Simulation summary

compound & space group & case & functional & remark & M_tot per cell [μB] & maximum local spin moment [μB] \\
\hline
BSiPN4 & R3, No. 146 & neutral vacant phosphorus site (Va_P), supercell of 49 atoms & r2SCAN & - & 1 & 0.167 \\
stannite Cu2CdSnSe4 & - & nickel atom occupying a tin lattice site (Ni_Sn), substitution level 1/4 & TM & doubtful: the moment doesn't fit the electron count, so bands are partly filled on this k-mesh & 1.852 & 1.077 \\
AgIn3As2Te2 & P-4m2 & Sn substituting for In (next to 2 As and 2 Te), 1 in 12 & PBEsol & doubtful & 0.213 & 0.026 \\
Cd4SSeTe2 & I-42m & As substituting for Se, 1 in 4 & PBEsol & doubtful & 0.006 & 0.001 \\